First-principles data

DFT-r2SCAN run on lutetium iridium boride (LuIr3B2) in P6/mmm, hexagonal (remark: the lattice has imaginary phonons at 295 K in one or more functionals) finished: unit-cell edge length a = 5.4147 Å, lattice parameter c = 3.1112 Å
DFT-r2SCAN run on an O vacancy with 2 N in place of 2 O beside it near the interface of amorphous SiO2 on amorphous InGaZnO4, 1.3 Å into the amorphous InGaZnO4 from interface 1 (remark: one site in one model; the glass itself may hold the carrier; includes a wider rearrangement of the stack; an unsure charge correction; the same calculation in HSE06 missed its lab check) finished: ε(+2/0) − E_VBM, a-InGaZnO4 = 0.86 eV
DD-RSH-CAM run on Te-I, S_Te finished: closest sulfur–tellurium distance, charge state 0 = 2.45 Å, distance of the S atom from the lattice site, charge 0 = 0.42 Å
transition-state theory on r2SCAN+rVV10 run on bare Ru(0001), reaction FC6H4NH2 → C6H5FN* + H* (by C-H scission), 1.01 nm² cell, gas at 10 Pa (remark: this method missed its lab check on sticking probabilities) finished: k_B T² d ln k/dT for the reaction from the adsorbed state at 250 °C = 0.78 eV, log10(A / s⁻¹) for the reaction from the adsorbed state at 250 °C = 13.2, log10(k/s⁻¹) from the adsorbed state at 250 °C = 5.7, log10 of the rate constant of the reverse reaction in s⁻¹ at 250 °C = 7.3, log10 of the reactive sticking coefficient at 250 °C = 0.0
B2GP-PLYP-D3(BJ)//ωB97X-D3(BJ) run on gas-phase dissociative ionization e⁻ + GaH3(thf) → GaH2(thf) + H⁺ + 2 e⁻, thf: tetrahydrofuran (remark: not checked against measurements) finished: reaction threshold energy from thermochemistry at 0 K = 17.06 eV
DD-PBE0 on HSE06 geometries run on β-Si3N4 in P63/m, Ti on Si's site next to a vacancy of N, charge -3, spin 1, on the N site with 3 Si at a mean 1.74 Å, about Cs symmetry, nucleus: Si with 4 N at 1.71 to 1.75 Å, 5.14 Å from the atom with the most spin, mean of 2 alike (remark: the ground state is unsure; the isotropic part lacks core polarization) finished: isotropic part of the ²⁹Si hyperfine tensor = -5.31 MHz, ²⁹Si anisotropic hyperfine parameter b (with A∥ = a + 2b) = -0.28 MHz
vdW-DF2 run on SiMe2Cl2 adsorbed on bare W(110), coverage 0.88 per nm², reacted: split into SiC2H6 (on W) and 2 × Cl (on W), 2 Si-Cl bonds opened (remark: the same calculation in r2SCAN+rVV10 missed its lab check; other products may be lower) finished: energy change on reactive adsorption of the gas-phase molecule (negative if exothermic) = -1.98 eV
ωB97X-D3(BJ) run on gaseous OsOF, name: fluorooxoosmium finished: Hirshfeld partial charge on osmium = 0.42 e, Hirshfeld partial charge on oxygen = -0.21 e, Hirshfeld partial charge on fluorine = -0.21 e, Hirshfeld spin population ρ_spin(Os) = 0.95, Hirshfeld spin population ρ_spin(O) = 0.05, Hirshfeld spin population ρ_spin(F) = 0.01
rev-vdW-DF2 on r2SCAN+rVV10 geometries run on amorphous SiOCN (hydrogen content 11 at.%, cell composition Si40O40N18C10H14), reaction Si-O + H2O → Si-OH + H-O of one molecule with one Si-O bond, for cleavage of one typical 1.63 Å bond between the Si under attack (bound to 2 O, 1 N, 1 C) and the departing O (bound to 2 Si, bond angle 126°) (remark: barely checked against measurements; the glass is a bond-switching model; probably about 0.2 eV too low, to judge by coupled cluster on molecules; the attacked bond doesn't fully break) finished: saddle-point energy (isolated molecule + pristine glass taken as zero) = 1.32 eV, E_act with respect to the molecule's most favorable state next to the bond = 2.05 eV
PBEsol + Boltzmann transport with a constant mean free path run on lithium lanthanum germanide (Li4La3Ge4) in Immm, orthorhombic, r²SCAN geometry, a < b < c setting (remark: the same calculation in r2SCAN missed its lab check; so anisotropic that a polycrystal's value can lie far from the mean) finished: apparent carrier density 1/(e·abs(⟨R_H⟩)) at 295 K = 0.790 ×10²² cm⁻³, Hall mobility μ_H at 295 K per nanometer of mean free path = 2.25 cm2/V·s
HSE06 on r2SCAN geometries run on a-InGaO (In:Ga = 3:1), In atom (bonded to 5 O and 1 H; to 6 O without the defect; 2.03 Å from the defect) at an O vacancy holding one H (charge +1; as H on metal; the missing O was bonded to 3 In and 1 Ga; nearest metals Ga at 1.7 Å, In at 2.2 Å, In at 2.5 Å, Ga at 3.3 Å and In at 3.4 Å) (remark: such values missed their lab check, which had only other elements; a learned potential made the glass) finished: ¹¹⁵In quadrupolar coupling constant C_Q = 159 MHz
scalar-relativistic r2SCAN run on isolated neutral Y–Lu diatomic system, pair potential normalized to the Coulomb repulsion of the bare nuclei, lowest electronic state obtained (remark: not checked against measurements) finished: screening function at an interatomic distance of 0.8 Å = 0.0113, screening function at an interatomic distance of 0.9 Å = 0.00785, screening function at an interatomic distance of 1 Å = 0.00544, screening function at an interatomic distance of 1.1 Å = 0.00380, screening function at an interatomic distance of 1.2 Å = 0.00269, screening function at an interatomic distance of 1.3 Å = 0.00190
rev-vdW-DF2//r2SCAN+rVV10 run on a-SiO2 with 4.1 OH/nm², reaction O-SiH(NMe2)2* + H2O → O-SiH(NMe2)(OH)* + HNMe2 (co-reactant's ligand exchange; following O-H* + SiH(NMe2)3 → O-SiH(NMe2)2* + HNMe2; the grafted Si is bonded to one O of the surface), surface supercell of 1.45 nm² (remark: not checked against measurements; one patch of a glass that a learned potential made) finished: E_ads before reaction (negative = bound) = -0.49 eV, net reaction energy including product desorption, from separated reactants to separated products = -0.23 eV
CCSD(T)//ωB97X-D3(BJ) run on the gas-phase ion-pair formation e⁻ + MnO3Cl → MnO2Cl⁺ + O⁻ + e⁻ (remark: not checked against measurements; some of this molecule's thresholds have a large triples correction) finished: reaction threshold energy from thermochemistry at 0 K = 13.66 eV
r2SCAN-D4//ωB97X-D3(BJ) run on gas-phase dissociation HfMeCl → HfCl + CH3 (remark: not checked against measurements) finished: ΔE_diss(0 K) = 3.09 eV
DFT-r2SCAN run on amorphous In2O3 (a-In2O3), In atom (bonded to 6 O; 3.25 Å from the defect) at interstitial H (charge -1; as H on metal; nearest metals In at 1.9 Å, In at 2.0 Å, In at 2.9 Å, In at 3.0 Å and In at 3.2 Å) (remark: such values missed their lab check, which had only other elements; a learned potential made the glass; usually not the lowest form at this charge) finished: ¹¹⁵In quadrupolar coupling constant C_Q = -296 MHz, η (EFG) = 0.80
r2SCAN-D4/SMD//B3LYP-D4 with 12 explicit outer waters run on aqueous half-reaction [Te(OH)6] + 2 H⁺ + 2 e⁻ ⇌ [TeO(OH)2(H2O)2] + H2O (remark: the method's mean absolute error on like measurements is 0.30 V) finished: standard electrode potential relative to the standard hydrogen electrode (SHE) = 0.82 V
rev-vdW-DF2 run on SiH2F adsorbed on the Si-terminated (10-11) surface of hexagonal MoSi2 (remark: the surface itself rearranges; a pose with a barely broken bond is lower; some starts fell apart, so it may be short-lived) finished: net adsorbate charge (Bader partitioning of the electron density) = -0.34 e, work function change upon adsorption at one adsorbate per 1.07 nm² = 0.00 eV, largest harmonic frequency of the adsorbed species = 2110 1/cm
PBE0-D3(BJ)//ωB97X-D3(BJ) run on the gas-phase dissociative electron attachment e⁻ + RuCl4 → RuCl3 + Cl⁻ (remark: not checked against measurements; a ground state's spin is unsure) finished: reaction threshold energy from thermochemistry at 0 K = -1.08 eV
PBE0-D4//rev-vdW-DF2 run on solid C12H26Br2GeN2 (SMILES CC1C(C)[N](C(C)(C)C)[Ge]([Br])([Br])[N]1C(C)(C)C), molecular crystal, SG P21/c, 4 f.u./primitive cell, hypothetical packing from the Si analog, disordered structure modeled as ordered (remark: the same calculation in rev-vdW-DF2 missed its lab check on differences between like compounds) finished: static sublimation energy without vibrational contributions = 86.3 kJ mol⁻¹, estimated sublimation enthalpy ΔH_sub at 298 K (static ΔE_sub − 2RT) = 81.3 kJ mol⁻¹, change in D4 dispersion energy on sublimation (static, gas minus crystal) = 97.1 kJ mol⁻¹
scalar-relativistic MP2 run on isolated neutral O–Lu diatomic system, lowest-lying state found, central collision (b = 0), energy in the centre-of-mass frame (remark: not checked against measurements) finished: distance of closest approach at 1 eV = 1.328 Å, distance of closest approach at 3 eV = 1.293 Å, distance of closest approach at 10 eV = 1.201 Å, distance of closest approach at 30 eV = 1.052 Å, distance of closest approach at 100 eV = 0.853 Å, distance of closest approach at 300 eV = 0.668 Å
LAK on r2SCAN geometries run on amorphous mixed oxide of indium, gallium and zinc in the atomic proportions 1:2:1, O atom (bonded to 1 In, 2 Ga and 1 Zn; 2.41 Å from the defect) at interstitial H (charge -1; as H on metal; nearest metals Ga at 1.7 Å, In at 2.1 Å, In at 2.4 Å, Zn at 2.8 Å and In at 3.0 Å) (remark: such values missed their lab check; a learned potential made the glass; usually not the lowest form at this charge; includes a lasting rearrangement of the glass) finished: nuclear quadrupole coupling constant C_Q of ¹⁷O = -2.77 MHz
r2SCAN+rVV10 run on amorphous MgAl2O4, reaction Mg-O + H2O → Mg-OH + H-O of one molecule with one Mg-O bond, at one 2.05 Å bond picked as typical, with the attacked Mg bonded to 5 O, and the leaving O to 3 Al and 1 Mg at angles of 96°, 111° and 114° to the bond, at the transition state (remark: a learned potential made the glass; other bonds change too; the attacked bond doesn't fully break) finished: Mg–O distance for the scissile bond (attacked to departing atom) = 2.22 Å, r(Mg_attacked–O_molecule) = 2.68 Å, d(O_molecule–H_transferred) = 1.20 Å, separation between the departing oxygen and the hydrogen being transferred = 1.18 Å
BEEF-vdW on rescaled rev-vdW-DF2 geometries run on one nitrogen atom incorporated in gamma-phase TiAl at the aluminum lattice site 5.5 Å below the (110) surface terminated by aluminum, Miller indices refer to the four-atom cell, N relaxes away from the lattice site (remark: the same calculation in rev-vdW-DF2 missed its lab check on pure metals) finished: substitution energy of N for Al (N referenced to gas-phase NH3 minus 3/2 H2, Al to solid Al) = 1.09 eV
RPBE on r2SCAN+rVV10 geometries run on one Ag atom on free-standing pristine monolayer 1T-PtS2 (remark: the same calculation in r2SCAN+rVV10 missed its lab check) finished: −ΔE_ads at the most stable site, relative to the free atom = 0.52 eV
DFT-r2SCAN run on B replacing Si at the Σ11 (113)[1-10] STGB in fluorite-structure NiSi2, substitutional at the most compressed Si site, one solute per 0.72 nm² (remark: not checked against measurements) finished: bulk-to-segregation-site energy difference for the solute, substitutional in bulk NiSi2 as reference (negative = exothermic segregation) = 0.27 eV
harmonic transition-state theory on RPBE//rev-vdW-DF2 run on IrF6* + B* → IrF5* + BF* on Ir(111) (remark: the saddle is only one stage's, and another may be higher; DFT didn't follow the whole path) finished: 200 °C forward rate constant per site at unit coverages, log10(k/s⁻¹) = 9.4, 300 °C forward rate constant per site at unit coverages, log10(k/s⁻¹) = 9.9, 400 °C forward rate constant per site at unit coverages, log10(k/s⁻¹) = 10.3, log10 of the backward rate constant in site⁻¹ s⁻¹ at 300 °C and unit coverages = -12.6
optB88-vdW//rev-vdW-DF2 run on surface-bound N(CH3)2 on silicon-terminated TaSi2(10-12) (remark: the same calculation in rev-vdW-DF2 missed its lab check) finished: E_form (ref. CH4(g), NH3(g), H2(g)) = 0.56 eV
LAK run on BaPb3 intermetallic in R-3m, rhombohedral, geometry optimized at the r²SCAN level finished: mean Fermi velocity v_F = 7.20 ×10⁵ m/s
RPBE run on HBr(ads) on clean Ni(111), associative (non-dissociative) adsorption at 1.20 nm⁻² (remark: the same calculation in r2SCAN+rVV10 missed its lab check; at best metastable, as a reacted form is lower in r2SCAN+rVV10) finished: electronic adsorption energy ΔE_ads, exothermic negative = -0.03 eV
G0W0@r2SCAN + r2SCAN relaxation energies run on bixbyite Y2O3, Cu_i (remark: a lower state may be missing; less sure for a partly filled d or f shell; the carriers may be the host's own; the host's gap may be too narrow; not converged with the cell's size; not checked against measurements) finished: charge-state transition level (2+/+) referenced to the VBM = 1.45 eV
r2SCAN+rVV10 run on wurtzite GaN with Zn on 8.33% of the cation sites and O on 8.33% of the anion sites, fully relaxed, single Ga44Zn4N44O4 SQS finished: CN_eff(O) = 3.8, mean bond length of oxygen atoms = 1.995 Å